[SevenNet-l3i5 (machine-learned potential)] Ta2CuPdAl2 (C2/m): formation enthalpy = -0.39 eV atom⁻¹